First-principles data

crystal, system, functional, remark, result
"amorphous mixed oxide of indium, gallium and zinc in the atomic proportions 2:2:1", "O atom (neighbours Ga at 1.81 Å (which has 4 O), Ga at 1.84 Å (4 O), In at 2.20 Å (6 O); 2.38 Å from the defect) at interstitial H (charge -1; as H on metal; nearest metals In at 1.7 Å, Ga at 2.5 Å, Ga at 2.6 Å, Ga at 3.3 Å and Ga at 3.3 Å)", LAK on r2SCAN geometries, such values missed their lab check; a learned potential made the glass; the structure isn't a minimum in HSE06; usually not the lowest form at this charge, ¹⁷O quadrupolar coupling constant C_Q 5.65 MHz; EFG asymmetry parameter η 0.43
NiF + O channel of gas-phase NiOF dissociation, -, r2SCAN-D4//ωB97X-D3(BJ), not checked against measurements; an electronic state is unsure, bond dissociation energy D_0 4.62 eV
hydroxyl-covered monoclinic HfO2(-111) with OH densities of 2.3 nm⁻² (terminal) and 2.3 nm⁻² (bridging), "surface Hf atom (bonded to 6 O, and to O of the adsorbate; 1.9 Å below the adsorbate-free surface's top heavy atom) beside the adsorbed product of the step O-Hf(C5H5)(NMe2)2* + O3 → O-Hf(C5H5)(NMe2)(NMeCH2-OOOH)* (earlier: HfCp(NMe2)3 binds at O-H and loses NMe2 as HNMe2), surface concentration Γ = 0.76 nm⁻²", r2SCAN on r2SCAN+rVV10 geometries, the product may have lower forms, "Bader charge on Hf in the ground state 2.65 e; Bader atomic charge q(Hf) in the core-hole final state, hole charge counted 2.80 e"
β-Ga2O3 (space group C2/m) doped with 3.2×10²¹ cm⁻³ Br (5.56% substitution on the O sublattice), "periodic array of neutral dopants, site beside 3 Ga (1 of them tetrahedral), at the undoped r2SCAN lattice, no spin-orbit coupling", HSE06 on r2SCAN geometries, this method missed its lab check; forms that distort the whole host were lower, Fermi level position with respect to the valence band edge (EF − Ev) 5.359 eV; upward shift of the absorption onset energy 1.234 eV; electron effective mass from the plasma frequency 0.592 m_0; bare plasma energy 2.72 eV
the gas-phase reaction GaCl2(OiPr) → GaHCl2 + Me2CO, -, transition-state theory on r2SCAN-D4//PBE0-D3(BJ), not checked against measurements, "common logarithm of the unimolecular rate coefficient in the high-pressure limit (s⁻¹), 200 °C 1.0; common logarithm of the unimolecular rate coefficient in the high-pressure limit (s⁻¹), 300 °C 3.1; common logarithm of the unimolecular rate coefficient in the high-pressure limit (s⁻¹), 400 °C 4.6"
"SiOCH model surface of methylated a-SiO2 (2.8 Si-CH3/nm², 1.4 OH/nm²)", "reaction O-H* + SiPh(OMe)3 → O-SiPh(OMe)2* + MeOH (SiPh(OMe)3 = trimethoxy(phenyl)silane), lateral cell area 1.45 nm², under 10 Pa of gas", transition-state theory on optB88-vdW//r2SCAN+rVV10, r2SCAN+rVV10 missed its lab check on sticking probabilities; one patch of a glass that a learned potential made; the slab may have a lower form, "log10 of the net turnover frequency in s⁻¹ at 150 °C, neglecting competing reactions -4.5; log10 of the net turnover frequency in s⁻¹ at 250 °C, neglecting competing reactions -4.1; log10 of the net turnover frequency in s⁻¹ at 350 °C, neglecting competing reactions -4.1; log10 of the net turnover frequency in s⁻¹ at 450 °C, neglecting competing reactions -4.1"
Zr(NMe2)4 adsorbed on bare Ru(0001), "coverage 0.99 × 10¹⁴ cm⁻², molecular state", vdW-DF2, -, "min. d(Zr–Ru), adsorbate Zr to surface Ru 3.02 Å"
gaseous IrCl2, -, PBE0-D3(BJ), spin-orbit coupling is treated only roughly, "d(Ir-Cl), centre to ligand 2.175 Å; intrinsic atomic orbital (IAO) charge of the central Ir atom 0.68 e; net Bader charge on the Ir center 0.78 e"